r²SCAN run on CdF6Hg2Sn [Pnnm] finished: enthalpy of formation = -2.03 eV/atom
r²SCAN run on AsKS2 [C2/c] finished: net magnetic moment μ = 0.00 Bohr magnetons per atom
r2SCAN+rVV10 run on InSb2Te [R-3m] finished: volumetric mass density = 6.96 g/cm³, E_hull (compound itself excluded from the hull) = 243 meV/atom, cohesion energy = 2.66 eV/atom, total density of states (TDOS) at E_F = 0.55 per eV per atom
anisotropic Eliashberg theory in PBEsol run on cubic BaNbO3 finished: anisotropic Eliashberg T_c = 0.0 K
rev-vdW-DF2 run on Cl3I2Nb [Pmmn] finished: computed E_g = 1.50 eV
HSE06 run on BF4Ga [I-42m] finished: computed lowest direct bandgap = 6.15 eV
r²SCAN run on monoclinic thorium dicarbide finished: smallest principal plasma frequency ħω_p = 3.75 eV, fraction of incident solar radiation absorbed by a flat surface = 31 %, −ε_1/ε_2 at 633 nm = 0.58, R(633 nm) = 71 %, T_vis (daylight, 10 nm thick film) = 45 %
r²SCAN run on La2AgPaO6 [P63/mmc] finished: net magnetic moment μ = 0.00 Bohr magnetons per atom
HSE06 run on Cl3CsHg [P4/mmm] finished: computed lowest direct bandgap = 3.86 eV
r²SCAN run on H3IS [R3m] finished: enthalpy of formation = -0.14 eV/atom
r2SCAN+rVV10 run on TlSbSe2 [R-3m] finished: volumetric mass density = 7.13 g/cm³, E_hull (compound itself excluded from the hull) = 5 meV/atom, cohesion energy = 3.02 eV/atom
r2SCAN+rVV10 run on LiRaBr3 [R-3c] (remark: without LO-TO splitting) finished: maximum zone-center phonon frequency (no LO-TO splitting) = 294 cm⁻¹
r²SCAN run on cubic mercury difluoride finished: volumetric mass density = 9.28 g/cm³, E_hull (compound itself excluded from the hull) = -221 meV/atom, cohesion energy = 2.35 eV/atom [lab value: cohesive energy 2.25 eV per atom (heats of formation)]
r2SCAN+rVV10 run on Rb2CdF4 [I4/mmm] finished: net magnetic moment μ = 0.00 Bohr magnetons per atom
r²SCAN run on FSbSe2Sr [P4/nmm] finished: −ε_1/ε_2 at 633 nm = 0.02, R(633 nm) = 45 %, T_vis (daylight, 10 nm thick film) = 43 %
r²SCAN run on Ni3Pt3Ti2 [P63/mmc] finished: volumetric mass density = 13.24 g/cm³, cohesion energy = 5.74 eV/atom, total density of states (TDOS) at E_F = 0.091 per eV per atom
r2SCAN+rVV10 run on KTi2TaS6 [P-31m] finished: enthalpy of formation = -1.51 eV/atom
r2SCAN with spin-orbit coupling run on GaHgInTe4 [I-4] finished: uniaxial spin fraction at the CB edge (r2SCAN) = 50 %, r2SCAN overall share of conduction-band-edge spins along a single axis = 50 %, valley splitting energy at the top of the valence band with the r2SCAN meta-GGA = 0.000 meV
r²SCAN run on Bi2SnSr [P4/mmm] finished: fraction of incident solar radiation absorbed by a flat surface = 22 %, −ε_1/ε_2 at 532 nm = 1.45, R(532 nm) = 77 %, T_vis (daylight, 10 nm thick film) = 26 %, reflectance contrast between polarisations at 532 nm = 3 points
isotropic Eliashberg theory in r2SCAN run on Cu2In [Fd-3m] finished: isotropic Migdal–Eliashberg critical temperature = 0.0 K
r2SCAN+rVV10 run on SrHg2Cd2 [I4/mmm] finished: enthalpy of formation = -0.37 eV/atom
r²SCAN run on K2AlF5 [P4/mmm] (remark: without LO-TO splitting) finished: maximum zone-center phonon frequency (no LO-TO splitting) = 639 cm⁻¹
GGA-PBEsol run on SrMg2Ga2 [I4/mmm] finished: enthalpy of formation = -0.35 eV/atom
r2SCAN+D4 run on ordered WSe1.5S0.5 [P-6m2] finished: volumetric mass density = 8.38 g/cm³, E_hull (compound itself excluded from the hull) = 20 meV/atom
r²SCAN run on C2MoSc [Cmcm] finished: mean atomic volume = 11.2 Å³ per atom
r²SCAN run on ordered Ga0.5Al0.5PO4 [C2] finished: net magnetic moment μ = 0.00 Bohr magnetons per atom
HSE06 run on Sb2Se3 [P-3m1] finished: computed lowest direct bandgap = 0.80 eV, volumetric mass density = 5.45 g/cm³ [lab value: Sb2Se3 (Pnma): density 5.81 g/cm³ (300 K); Sb2Se3 (orthorhombic, Pnma): smallest direct gap 1.17 eV (298 K)]
vdW-DF3-opt2 run on ordered BiCd0.5Zn0.5O3 [R3] finished: volumetric mass density = 8.30 g/cm³, E_hull (compound itself excluded from the hull) = 47 meV/atom
r²SCAN run on beryllium dihydride [I-42d], temperature: 300 finished: lattice thermal conductivity along [001] at 300 K obtained by solving the BTE with r2SCAN force constants = 20.72 W/(m K)
r2SCAN+rVV10 run on Ca11Sb10 [I4/mmm] finished: volumetric mass density = 4.47 g/cm³, cohesion energy = 3.62 eV/atom, total density of states (TDOS) at E_F = 0.248 per eV per atom
r²SCAN run on CdLiO3Tl [C2/m] finished: enthalpy of formation = -1.24 eV/atom
r2SCAN+rVV10 run on NaS7SiY3 [P63] finished: enthalpy of formation = -1.89 eV/atom